Calculated properties

Within r2SCAN meta-GGA, SrHfIr2Al (space group I-4m2) is found to have an electronic density of states near the Fermi level (within about 0.4 eV) of 0.488 states/eV per atom.
Within r2SCAN meta-GGA, the (10-10) surface of Rb2NaRhCl6 (space group P-3m1) (12.0 Å film) is found to have an ionization potential (IP) of 5.61 eV.
Within HSE06 hybrid DFT, ScNbPt2Sn2 (space group Pmn21) is found to have a calculated E_gap of 0.91 eV.
The W_In defect in rock-salt indium monophosphide (on 1 of 16 sublattice sites) was studied in PET-OMAD-S (machine-learned potential), where its energy of substitution equals 0.49 eV.
Within DFT (PBEsol), B substituting for Si (site 1 of 4) in WMoSi4C6 (space group P3m1) (1 in 16) is found to have an energy of substitution of 1.59 eV.
Within r2SCAN+rVV10, the V_Ir[0] defect in Ca2Ir3Si (space group R-3m) (24-atom supercell, referenced to the pure elements) is found to have a formation enthalpy of 1.46 eV.
Within DFT (PBEsol), the P_Se defect (site 2 of 6) in Cd4SiSe6 (space group Cc) (on 1 of 24 sublattice sites) is found to have a calculated largest energy gap near the Fermi level of 0.580 eV and a calculated E_gap (HOMO-LUMO) of 0.000 eV. In the lab, undoped Cd4SiSe6 (Cc) shows a band gap of 1.74 eV (single crystal, direct, photocurrent quantum yield spectra).
A (110) slab of TaCu2Al (space group P4/mmm) (6.1 Å slab) was studied in r2SCAN meta-GGA, where its E_surf equals 2.01 J m⁻².
Within r2SCAN meta-GGA, a neutral Pt vacancy in Pt2NiGa (space group P4/mmm) (32-atom cell) is found to have an electronic density of states near the Fermi level (within about 0.4 eV) of 0.790 states/eV per atom.
The Mg_Ta[0] defect in Mg3TaIr4 (space group P4/mmm) (32-atom supercell, referenced to the pure elements) was studied in PET-OMat-S (machine-learned potential), where its formation enthalpy equals 1.64 eV.
Within r2SCAN meta-GGA, a (100) slab of ordered In0.5Al0.5Sb (space group P-4m2) (11.2 Å slab) is found to have an E_surf of 0.54 J m⁻².
Within HSE06 hybrid DFT, a (11-20) slab of TlAsTe2 (space group R3m) (8.3 Å slab) is found to have a calculated E_g^dir of 1.456 eV.
As substituting for Te in Mg3Se2Te (space group Cc) (1 in 8) was studied in HSE06 hybrid DFT, where its a-axis length equals 7.479 Å, its cell parameter along the b axis equals 13.00 Å, its c equals 7.409 Å, its average distance from the dopant site to its 4 nearest neighbors equals 2.659 Å and its relative variation of the volume per atom equals -0.757 %.
Within mBEEF, a (100) slab of Pt2Al (space group Pnma) (5.4 Å slab) (remark: doubtful: it includes the strain energy of another functional's geometry) is found to have an E_surf of 1.85 J m⁻².
Within PET-OMat-S (machine-learned potential), Pt3Ag2 (space group R-3m) is found to have an incompressibility of 171 GPa.
Within r2SCAN meta-GGA, the Sn_Ni[0] defect (site 3 of 4) in La3Ni8Sn (space group Cm) (36-atom supercell, referenced to the pure elements) is found to have a formation enthalpy of 0.29 eV.
Within HSE06+D3(BJ), the I_S defect (site 1 of 3) in titanium trisulphide (space group P21/m) (x_I = 16.7%) is found to have a calculated E_gap (HOMO-LUMO) of 0.000 eV.
The Ca_Rb defect in CsRbOsO4 (space group I-4) (on 1 of 4 sublattice sites) was studied in HSE06 hybrid DFT (remark: doubtful: it includes the strain energy of another functional's geometry), where its energy of substitution equals -1.48 eV.
The In_Zr[0] defect (14-fold site) in Zr6MnIn2 (space group P-62m) (27-atom supercell, referenced to the pure elements) was studied in r2SCAN+rVV10, where its formation enthalpy equals -0.04 eV.
CeIrSb (space group Pnma) was studied in DFT (PBEsol), where its atomic volume equals 21.3 Å³ per atom.
Within r2SCAN meta-GGA, Sc5AgS8 (space group I-4m2) is found to have an a-axis length of 7.589 Å and a c of 10.73 Å.
A (001) slab of ErSnGe (space group Cmcm) (4.0 Å slab) was studied in DFT (PBEsol), where its average nearest-neighbor distance ⟨d_NN⟩ equals 2.802 Å, its slab thickness between the outermost nuclei equals 2.420 Å and its shortest nearest-neighbor distance equals 2.596 Å.
Lu substituting for Ti in rock-salt TiC (space group Fm-3m) (1 in 16) was studied in r2SCAN meta-GGA, where its energy of substitution equals 2.12 eV.
Within rSCAN, BiSbSTe2 (space group Cm) (remark: doubtful: it includes the strain energy of another functional's geometry) is found to have an enthalpy of formation of -0.20 eV atom⁻¹.